First-principles data

compound; symmetry; functional; a-axis length [angstrom]; cell parameter along the c axis [angstrom]; volumetric mass density [g/cm3]; mean NN distance [angstrom]
NbMo3Se5Te3; P3m1; r2SCAN+D3(BJ); 3.426; 26.74; 7.079; 2.596